Relaxed structures from a DFT study of interstitial H at the As core of the Frank partial of vacancy type in GaAs (F-43m)

They can include metastable forms and reference structures, such as a clean host or a free molecule. Learned potentials proposed many of the starting structures, and made any amorphous part.

The defect in the dipole's cell (As308Ga308H, charge +1), relaxed in r2SCAN:
617
Lattice="21.3215 -21.2769 -1.8854 20.0624 21.2769 1.9412 0 0 16.0337" pbc="T T T"
Ga 23.974 -14.34 0.047
As 24.003 -11.877 0.044
As 30.836 -11.15 0.002
Ga 26.334 -11.057 0.007
As 26.311 -8.593 0.031
Ga 28.542 -7.588 0.017
As 33.066 -7.396 0.045
Ga 7.857 -6.676 0.043
As 28.507 -5.183 0.032
Ga 24.014 -4.548 0.041
As 7.893 -4.209 0.034
Ga 30.548 -3.857 0.044
Ga 10.259 -3.69 -0.039
Ga 3.344 -2.983 0.035
As 24.097 -2.112 0.038
Ga 29.531 -1.681 0.041
Ga 26.358 -1.22 0.022
As 19.113 -18.336 0.092
Ga 21.501 -17.575 0.094
As 21.609 -15.114 0.068
Ga 16.956 -14.099 0.076
As 17.013 -11.634 0.07
Ga 19.36 -10.949 0.064
Ga 12.435 -10.418 0.077
As 19.388 -8.498 0.061
As 12.449 -7.964 0.088
Ga 21.713 -7.757 0.051
Ga 14.816 -7.402 0.058
Ga 35.277 -6.225 0.059
As 21.711 -5.31 0.051
As 14.845 -4.966 0.057
Ga 17.191 -4.336 0.063
As 35.281 -3.706 0.055
Ga 37.641 -2.835 0.058
As 17.239 -1.913 0.08
Ga 19.557 -1.173 0.063
Ga 12.61 -0.737 0.076
As 3.483 -0.5 0.052
As 37.712 -0.341 0.05
Ga 10.874 3.344 0.354
As 12.638 1.615 0.899
Ga 9.449 7.676 1.821
As 7.412 6.161 1.934
As 14.078 7.711 1.899
Ga 11.691 11.398 1.929
Ga 27.484 -14.296 2.027
As 27.496 -11.791 2.041
Ga 29.686 -10.574 2.038
As 29.761 -8.117 2.049
Ga 25.166 -7.776 2.039
As 25.155 -5.321 2.043
Ga 27.407 -4.373 2.036
As 4.486 -3.867 2.037
As 27.715 -1.942 2.038
Ga 22.99 -1.252 2.046
As 34.066 -0.289 2.042
Ga 4.795 0.294 2.026
Ga 31.87 1.002 2.031
As 22.976 1.177 2.041
Ga 25.285 1.954 2.031
Ga 18.506 2.108 2.047
As 4.976 2.8 2.013
As 32.157 3.482 2.021
Ga 7.385 3.565 2.037
Ga 34.544 4.036 2.024
As 25.289 4.36 2.02
As 18.491 4.536 2.02
Ga 27.638 4.922 2.019
Ga 20.796 5.306 2.012
As 34.66 6.52 2.012
As 27.723 7.354 2.004
As 20.837 7.742 1.991
Ga 30.104 7.854 2.008
Ga 23.155 8.473 1.995
Ga 16.336 8.61 1.967
As 30.128 10.309 1.999
As 23.183 10.914 1.982
As 16.319 11.052 1.953
Ga 25.524 11.585 1.988
Ga 18.624 11.875 1.969
As 25.554 14.03 1.978
As 18.64 14.33 1.957
Ga 20.977 15.099 1.968
As 21.038 17.558 1.96
As 22.686 -18.408 2.102
Ga 17.944 -17.484 2.094
As 25.14 -15.15 2.063
As 18.078 -15.006 2.079
Ga 20.443 -14.274 2.074
As 20.499 -11.812 2.066
As 13.556 -11.342 2.071
Ga 22.84 -11.049 2.052
Ga 15.909 -10.721 2.074
As 22.854 -8.59 2.053
As 15.929 -8.268 2.073
As 8.958 -7.587 2.056
Ga 18.278 -7.626 2.067
Ga 11.308 -6.991 2.063
Ga 31.893 -6.739 2.053
As 18.295 -5.186 2.069
As 11.316 -4.504 2.068
Ga 20.611 -4.457 2.058
As 31.883 -4.235 2.051
Ga 13.721 -4.136 2.06
Ga 6.869 -3.228 2.05
Ga 34.055 -2.909 2.052
As 20.681 -2.018 2.058
As 13.692 -1.725 2.068
Ga 16.076 -1.078 2.062
As 7.13 -0.73 2.057
Ga 38.95 0.463 2.053
As 16.226 1.323 2.073
Ga 13.928 5.311 2.109
As 11.51 4.751 2.501
As 12.689 1.546 3.39
As 10.83 6.921 3.646
Ga 12.898 8.314 3.898
As 12.896 10.745 3.928
As 15.151 14.271 3.946
As 12.453 -7.948 4.044
Ga 28.516 -7.565 4.047
As 33.076 -7.44 4.047
As 28.495 -5.168 4.049
Ga 3.345 -2.973 4.031
Ga 29.528 -1.682 4.022
Ga 19.549 -1.162 4.047
Ga 26.353 -1.224 4.048
As 3.49 -0.487 4.006
Ga 1.156 0.396 3.998
As 30.53 0.509 4.039
Ga 35.359 0.527 4.039
As 26.385 1.156 4.046
Ga 21.843 2.02 4.041
Ga 15.027 2.155 4.001
As 35.622 3.056 4.032
Ga 3.753 3.65 3.996
As 28.729 4.118 4.043
As 21.89 4.454 4.025
Ga 31.12 4.478 4.038
Ga 24.204 5.191 4.036
Ga 17.412 5.368 4.034
As 31.215 6.934 4.017
Ga 33.582 7.476 4.02
As 24.266 7.618 4
As 17.435 7.797 3.985
Ga 26.609 8.265 3.987
Ga 19.736 8.592 3.998
As 26.642 10.698 3.987
As 19.752 11.038 3.979
Ga 29.018 11.231 4
Ga 15.14 11.796 3.954
Ga 22.077 11.789 3.986
As 22.114 14.243 3.975
Ga 24.466 14.941 3.986
Ga 17.47 15.14 3.958
As 17.502 17.608 3.95
Ga 19.869 18.401 3.959
As 19.966 20.878 3.95
As 19.113 -18.338 4.102
Ga 21.5 -17.58 4.107
As 21.597 -15.118 4.085
Ga 23.953 -14.342 4.074
Ga 16.96 -14.105 4.084
As 23.98 -11.879 4.067
As 17.018 -11.64 4.076
Ga 19.367 -10.951 4.075
Ga 26.295 -11.047 4.051
Ga 12.442 -10.404 4.06
As 26.294 -8.585 4.052
As 19.39 -8.499 4.071
Ga 21.716 -7.761 4.063
Ga 14.815 -7.375 4.081
Ga 7.859 -6.666 4.064
Ga 35.279 -6.244 4.061
As 21.713 -5.313 4.062
As 14.834 -4.931 4.089
Ga 24.017 -4.554 4.053
Ga 17.185 -4.323 4.069
As 7.896 -4.195 4.072
Ga 30.547 -3.858 4.053
As 35.28 -3.719 4.052
Ga 37.637 -2.84 4.065
As 24.093 -2.116 4.054
As 17.23 -1.898 4.055
Ga 12.672 -0.787 4.106
As 37.708 -0.344 4.055
Ga 8.233 0.082 4.15
As 19.536 1.27 4.079
As 8.534 2.59 4.065
As 15.135 4.547 4.056
Ga 10.259 -3.666 4.172
Ga 10.971 3.166 4.268
As 10.335 -1.24 4.808
Ga 28.603 1.829 4.799
Ga 9.545 7.355 5.787
As 9.604 9.903 5.842
As 7.353 6.143 5.904
As 13.984 7.548 5.933
Ga 11.692 11.342 5.931
As 27.509 -11.808 6.048
Ga 29.734 -10.66 5.99
As 29.783 -8.179 6.016
Ga 31.896 -6.76 6.046
As 31.888 -4.248 6.049
As 4.463 -3.863 6.042
As 27.729 -1.939 6.049
As 34.125 -0.323 6.05
Ga 4.657 0.328 6.031
Ga 31.929 0.88 6.04
As 22.925 1.169 6.045
Ga 25.206 1.917 6.037
As 4.944 2.811 6.003
As 32.155 3.417 6.03
Ga 7.354 3.598 6.028
Ga 34.53 4.027 6.035
As 25.323 4.344 6.026
Ga 27.659 5.058 6.023
Ga 20.795 5.296 6.034
As 34.662 6.512 6.027
As 27.71 7.453 6.011
As 20.852 7.736 5.998
Ga 30.108 7.874 6.015
Ga 16.247 8.535 5.978
Ga 23.166 8.478 6.003
As 30.137 10.326 6.007
As 23.19 10.917 5.991
As 16.285 10.995 5.963
Ga 25.535 11.57 5.998
Ga 18.595 11.85 5.977
As 25.562 14.022 5.992
As 18.626 14.312 5.966
Ga 20.968 15.093 5.974
As 21.037 17.555 5.964
As 22.692 -18.407 6.116
Ga 17.944 -17.482 6.103
As 25.147 -15.153 6.08
As 18.079 -15.004 6.093
Ga 20.444 -14.274 6.094
Ga 27.497 -14.312 6.051
As 20.5 -11.811 6.084
As 13.546 -11.32 6.077
Ga 22.84 -11.049 6.081
Ga 15.908 -10.731 6.077
As 22.853 -8.589 6.071
As 15.93 -8.284 6.073
Ga 25.165 -7.776 6.066
As 8.977 -7.593 6.063
Ga 18.274 -7.625 6.073
Ga 11.36 -7.106 6.075
As 25.155 -5.32 6.06
As 18.286 -5.186 6.073
As 11.406 -4.675 6.079
Ga 20.602 -4.458 6.063
Ga 27.406 -4.369 6.057
Ga 13.734 -4.003 6.089
Ga 6.827 -3.188 6.066
Ga 34.071 -2.933 6.057
As 20.645 -2.021 6.063
As 13.838 -1.547 6.12
Ga 22.96 -1.259 6.053
Ga 16.188 -1.019 6.073
As 6.913 -0.655 6.086
Ga 38.958 0.459 6.06
As 16.024 1.386 6.113
Ga 18.367 2.122 6.068
As 18.489 4.546 6.056
Ga 13.887 5.103 6.067
As 12.109 3.437 6.378
As 10.373 -1.201 7.336
Ga 28.602 1.831 7.272
As 10.702 6.877 7.834
Ga 12.826 8.232 7.933
As 12.877 10.69 7.938
Ga 28.555 -7.613 8.044
As 28.516 -5.201 8.043
As 7.912 -4.192 8.044
Ga 30.548 -3.859 8.049
Ga 10.272 -3.635 7.98
Ga 3.347 -2.967 8.046
Ga 29.529 -1.684 8.046
Ga 26.35 -1.218 8.04
Ga 8.327 0.189 7.957
Ga 1.157 0.397 8.036
As 30.527 0.51 8.038
As 26.383 1.161 8.031
As 19.544 1.267 8.044
As 8.583 2.808 8.037
As 35.624 3.054 8.039
Ga 3.765 3.649 8.008
As 28.728 4.125 8.01
As 21.897 4.453 8.04
Ga 31.121 4.48 8.017
Ga 24.208 5.19 8.016
As 31.215 6.936 8.017
Ga 33.578 7.491 8.023
As 24.267 7.618 8.012
As 17.438 7.792 7.98
Ga 26.609 8.263 8.032
Ga 19.737 8.59 7.99
As 26.642 10.695 8.013
As 19.751 11.035 7.981
Ga 29.015 11.23 8.011
Ga 15.115 11.777 7.958
Ga 22.076 11.789 7.99
As 22.11 14.243 7.981
As 15.143 14.261 7.955
Ga 24.459 14.944 7.987
Ga 17.464 15.136 7.965
As 17.502 17.607 7.957
Ga 19.874 18.403 7.966
As 19.991 20.881 7.958
As 19.115 -18.334 8.11
Ga 21.503 -17.574 8.116
As 21.615 -15.113 8.1
Ga 23.983 -14.341 8.102
Ga 16.958 -14.099 8.095
As 24.009 -11.879 8.084
As 17.014 -11.633 8.086
Ga 26.343 -11.064 8.088
Ga 19.361 -10.947 8.084
Ga 12.436 -10.414 8.092
As 26.315 -8.599 8.065
As 19.386 -8.495 8.079
As 12.45 -7.958 8.102
Ga 21.711 -7.755 8.073
Ga 14.816 -7.39 8.069
As 33.071 -7.43 8.054
Ga 7.866 -6.662 8.058
Ga 35.274 -6.241 8.071
As 21.707 -5.308 8.069
As 14.841 -4.954 8.065
Ga 24.01 -4.547 8.06
Ga 17.185 -4.318 8.078
As 35.28 -3.717 8.068
Ga 37.638 -2.84 8.073
As 24.089 -2.11 8.055
As 17.226 -1.894 8.098
Ga 19.545 -1.165 8.08
Ga 12.685 -0.593 8.103
As 3.491 -0.481 8.058
As 37.71 -0.345 8.067
Ga 35.36 0.526 8.061
Ga 21.847 2.019 8.05
Ga 10.701 4.369 8.133
As 15.106 4.535 8.104
Ga 17.382 5.365 8.07
Ga 14.931 2.133 8.225
As 12.575 1.74 8.89
Ga 9.451 7.577 9.794
As 7.373 6.158 9.947
As 14.076 7.682 9.945
As 9.544 10.037 9.93
Ga 11.696 11.356 9.939
Ga 27.41 -4.377 10.043
As 4.498 -3.854 10.046
Ga 6.883 -3.198 10.043
As 27.717 -1.945 10.043
As 7.16 -0.687 10.024
Ga 4.805 0.299 10.036
Ga 31.87 1.002 10.046
Ga 25.283 1.956 10.047
As 4.966 2.801 10.025
As 32.157 3.482 10.037
Ga 7.364 3.582 10.022
Ga 34.544 4.036 10.04
As 25.288 4.361 10.038
Ga 27.638 4.922 10.035
Ga 20.8 5.307 10.046
As 34.662 6.52 10.029
As 27.724 7.354 10.021
As 20.842 7.745 10.004
Ga 30.105 7.854 10.024
Ga 23.159 8.477 10.011
Ga 16.327 8.607 9.974
As 30.13 10.309 10.015
As 23.189 10.919 9.998
As 16.31 11.045 9.967
Ga 25.53 11.592 10.004
Ga 18.617 11.874 9.98
As 25.563 14.039 9.993
As 18.638 14.329 9.972
Ga 20.978 15.103 9.983
As 21.041 17.563 9.976
As 22.694 -18.408 10.122
Ga 17.945 -17.483 10.112
As 25.187 -15.158 10.11
As 18.078 -15.005 10.099
Ga 20.443 -14.274 10.099
Ga 27.562 -14.324 10.091
As 20.498 -11.811 10.087
As 27.563 -11.813 10.097
As 13.555 -11.341 10.085
Ga 22.839 -11.047 10.081
Ga 15.907 -10.717 10.088
As 22.855 -8.588 10.074
As 15.926 -8.264 10.085
As 29.787 -8.152 10.056
Ga 25.17 -7.775 10.066
As 8.96 -7.587 10.068
Ga 18.273 -7.62 10.082
Ga 11.308 -6.984 10.076
Ga 31.889 -6.736 10.054
As 25.156 -5.32 10.06
As 18.29 -5.18 10.082
As 11.321 -4.499 10.077
Ga 20.606 -4.452 10.074
As 31.885 -4.23 10.051
Ga 13.727 -4.126 10.075
Ga 34.055 -2.907 10.062
As 20.674 -2.013 10.074
As 13.692 -1.728 10.077
Ga 22.984 -1.248 10.063
Ga 16.066 -1.065 10.096
As 34.067 -0.287 10.057
Ga 38.952 0.465 10.067
As 22.972 1.18 10.056
As 16.236 1.333 10.102
Ga 18.508 2.106 10.072
As 18.5 4.536 10.069
Ga 13.981 5.287 10.116
Ga 29.8 -10.627 10.151
As 11.575 4.744 10.5
As 12.751 1.465 11.424
As 10.868 6.863 11.638
Ga 12.889 8.344 11.93
Ga 28.533 -7.567 12.047
Ga 3.345 -2.981 12.04
Ga 29.532 -1.683 12.033
As 3.487 -0.501 12.006
Ga 1.159 0.397 12.011
Ga 15.031 2.142 12.038
As 8.538 2.537 12.035
As 35.623 3.058 12.049
Ga 3.767 3.641 12.021
As 31.215 6.934 12.034
Ga 33.581 7.477 12.035
As 24.266 7.619 12.017
As 17.437 7.797 11.993
Ga 26.609 8.267 12.003
Ga 19.738 8.592 12.007
As 26.642 10.699 12.002
As 12.887 10.777 11.965
As 19.751 11.039 11.99
Ga 29.018 11.231 12.015
Ga 15.132 11.802 11.965
Ga 22.078 11.793 11.998
As 22.119 14.248 11.989
As 15.153 14.277 11.962
Ga 24.472 14.951 11.998
Ga 17.47 15.143 11.973
As 17.503 17.611 11.966
Ga 19.869 18.403 11.974
As 19.966 20.88 11.965
As 19.117 -18.335 12.12
Ga 21.506 -17.58 12.126
As 21.608 -15.118 12.104
Ga 23.97 -14.345 12.095
Ga 16.955 -14.104 12.099
As 23.993 -11.881 12.085
As 17.012 -11.638 12.091
Ga 26.318 -11.062 12.071
Ga 19.36 -10.949 12.089
Ga 12.441 -10.407 12.074
As 26.309 -8.593 12.068
As 19.388 -8.497 12.084
As 12.452 -7.953 12.056
Ga 21.713 -7.757 12.077
Ga 14.814 -7.381 12.097
As 33.086 -7.365 12.058
Ga 7.854 -6.67 12.071
Ga 35.288 -6.21 12.072
As 21.713 -5.31 12.075
As 28.498 -5.169 12.054
As 14.835 -4.941 12.102
Ga 24.017 -4.548 12.066
Ga 17.185 -4.326 12.089
As 7.891 -4.201 12.07
Ga 30.55 -3.859 12.058
As 35.285 -3.696 12.067
Ga 37.643 -2.828 12.08
As 24.097 -2.112 12.067
As 17.23 -1.902 12.078
Ga 19.548 -1.165 12.07
Ga 26.36 -1.225 12.061
Ga 12.676 -0.83 12.139
As 37.713 -0.336 12.071
Ga 8.225 0.048 12.149
As 30.532 0.509 12.055
Ga 35.361 0.53 12.054
As 26.387 1.155 12.06
As 19.544 1.267 12.1
Ga 21.849 2.02 12.063
As 28.731 4.118 12.058
As 15.09 4.539 12.125
As 21.896 4.453 12.052
Ga 31.121 4.478 12.054
Ga 24.208 5.191 12.058
Ga 17.382 5.365 12.072
Ga 10.257 -3.688 12.182
Ga 11.006 3.014 12.162
As 10.328 -1.27 12.823
Ga 28.604 1.829 12.815
Ga 9.94 6.211 13.836
Ga 29.804 -10.608 13.904
As 7.45 5.956 13.949
As 9.778 9.854 13.908
Ga 11.627 11.446 13.938
As 27.572 -11.817 14.041
As 29.783 -8.135 14.039
Ga 4.63 0.279 14.046
As 4.939 2.745 14.025
As 32.155 3.418 14.046
Ga 7.349 3.467 14.025
As 25.33 4.342 14.043
Ga 27.664 5.058 14.04
As 34.658 6.513 14.043
As 27.709 7.454 14.027
As 14.022 7.644 13.958
As 20.848 7.736 14.013
Ga 30.107 7.874 14.031
Ga 23.164 8.476 14.019
Ga 16.291 8.578 13.987
As 30.136 10.325 14.023
As 23.185 10.915 14.006
As 16.296 11.031 13.979
Ga 25.531 11.568 14.012
Ga 18.606 11.863 13.989
As 25.557 14.019 14.006
As 18.632 14.323 13.981
Ga 20.972 15.096 13.988
As 21.037 17.556 13.979
As 22.703 -18.408 14.135
Ga 17.942 -17.482 14.12
As 25.193 -15.159 14.081
As 18.074 -15.004 14.106
Ga 20.438 -14.274 14.102
Ga 27.574 -14.335 14.055
As 20.495 -11.81 14.094
As 13.544 -11.321 14.093
Ga 22.833 -11.045 14.084
Ga 15.905 -10.733 14.095
As 22.854 -8.585 14.08
As 15.929 -8.287 14.091
Ga 25.167 -7.769 14.067
As 8.97 -7.596 14.077
Ga 18.273 -7.63 14.09
Ga 11.357 -7.126 14.089
Ga 31.888 -6.728 14.061
As 25.157 -5.315 14.07
As 18.29 -5.192 14.089
As 11.404 -4.7 14.09
Ga 20.605 -4.462 14.08
Ga 27.41 -4.368 14.065
As 31.883 -4.22 14.071
Ga 13.736 -4.041 14.11
As 4.449 -3.881 14.057
Ga 6.814 -3.23 14.069
Ga 34.071 -2.921 14.075
As 20.653 -2.025 14.079
As 27.738 -1.939 14.063
As 13.838 -1.587 14.145
Ga 22.968 -1.261 14.07
Ga 16.189 -1.043 14.103
As 6.883 -0.713 14.071
As 34.128 -0.316 14.067
Ga 38.962 0.463 14.078
Ga 31.93 0.881 14.056
As 22.932 1.166 14.064
As 16.041 1.365 14.13
Ga 25.213 1.914 14.054
Ga 18.384 2.117 14.09
Ga 34.529 4.027 14.052
As 18.478 4.542 14.079
Ga 13.823 5.225 14.091
Ga 20.79 5.297 14.056
As 11.492 4.269 14.2
As 10.313 -1.263 15.347
Ga 28.605 1.832 15.288
As 10.793 7.338 15.842
Ga 12.949 8.512 15.926
As 12.919 10.899 15.94
Ga 8.225 0.051 15.998
As 26.388 1.16 16.05
Ga 3.782 3.641 16.022
As 28.73 4.125 16.028
Ga 31.122 4.48 16.035
Ga 24.213 5.189 16.03
As 31.214 6.936 16.034
Ga 33.576 7.491 16.04
As 24.263 7.617 16.028
As 17.435 7.795 15.998
Ga 26.607 8.261 16.049
Ga 19.738 8.585 16.009
As 26.637 10.692 16.029
As 19.746 11.032 15.997
Ga 29.01 11.227 16.026
Ga 22.071 11.782 16.007
Ga 15.169 11.859 15.983
As 22.103 14.235 15.997
As 15.167 14.32 15.972
Ga 24.451 14.931 16.004
Ga 17.485 15.165 15.983
As 17.513 17.628 15.974
Ga 19.883 18.412 15.983
As 19.997 20.887 15.974
Ga 1.157 0.397 16.055
As 30.529 0.512 16.055
Ga 35.361 0.528 16.08
As 19.552 1.259 16.063
Ga 21.855 2.016 16.069
As 8.505 2.568 16.089
As 35.622 3.055 16.056
As 21.903 4.45 16.052
As 15.014 4.554 16.103
Ga 17.335 5.366 16.068
Ga 14.989 2.164 16.214
H 11.457 6.087 16.405
